Simulation summary

* InSbSe3, neutral Se-on-Sb antisite defect in a sheet, periodic cell with 20 atoms: DFT (LDA) work function 5.03 eV
* Ta2HfGe2Si4, thin film exposing the (001) face, ~13 Å thick, indexed on the ordered crystal's axes: DFT-PBEsol work function 4.31 eV
* YAs, thin film exposing the (001) face, thickness of about 12 Å, with substitution of the outermost Y by Lu: DFT-PBEsol work function 4.23 eV
* (100)-oriented γ′-AlCu3 surface, 8.5 Å thick film: DFT-PBE work function 4.73 eV